DFT results

Calculations on one W adatom on 0.25 ML O/Rh(111) with DFT (PBEsol) (remark: the same calculation in r2SCAN+rVV10 missed its lab check on metal adatoms; a lower site may have been missed; the added element's arrangement is assumed; one such structure, met by chance) yield an atomic adsorption energy with respect to the isolated atom, once incorporated into or reconstructing the surface of -10.074 eV.